Calculated properties

At the r2SCAN+rVV10 level, a C atom (in C2H5OSb; bonded to 2 H, O and C) of the adsorbed product of the step O-Sb(OEt)2* + H → O-Sb(OEt)* + EtOH (earlier: Sb(OEt)3 binds at O-H and loses OEt as EtOH) on (101) surface of α-cristobalite SiO₂ with a single-silanol density of 4.9 nm⁻² (coverage 0.61 per nm²) (remark: the product may have lower forms) shows a shortest C–H bond of 1.09 Å, a maximum bond distance r_max(C–H) of 1.10 Å, a d(C–O) of 1.43 Å, a bond length d(C-C) of 1.51 Å and a height above the topmost non-hydrogen atom of the adsorbate-free surface of 1.6 Å. According to r2SCAN+rVV10, a C atom (bonded to 3 H and N; one of 8 alike) of intact adsorbed Hf(NMe2)4 on bare Ge(100), with buckled dimers (p(2×2)) (coverage 0.78 per nm²) has a shortest C–H bond of 1.09 Å, a maximum bond distance r_max(C–H) of 1.10 Å, a d(C–N) of 1.45 Å and a height above the topmost non-hydrogen atom of the adsorbate-free surface of 4.6 Å.